Simulation summary

* dehydrated a-SiO₂ surface carrying free OH groups (1.4 per nm²) alongside strained, exposed Si atoms, C atom (bonded to 3 H and C; 2.2 Å above the adsorbate-free surface's top heavy atom) of intact adsorbed iPrOH, coverage 0.69 × 10¹⁴ cm⁻²: r2SCAN on r2SCAN+rVV10 geometries (remark: one small patch, and a learned potential made the glass; the surface is metastable, as it has a lower form; at best metastable, as a reacted form is lower) net Bader charge of the carbon atom in the ground state 0.07 e, Bader charge of C with the core hole (hole charge included) -1.10 e, number of electrons gained by the adsorbate on core-hole formation from Bader analysis, which overestimates the charge transfer 0.07
* uncovered (111) face of iridium, C atom (bonded to 3 H and Pt; C-Pt 2.03 Å; one of 2 alike) of intact adsorbed Pt(MeCp)Me3, coverage 0.98 × 10¹⁴ cm⁻²: r2SCAN on r2SCAN+rVV10 geometries net Bader charge of the carbon atom in the ground state -0.10 e, peak-to-peak variation of the initial-state carbon 1s shift among like atoms 0.06 eV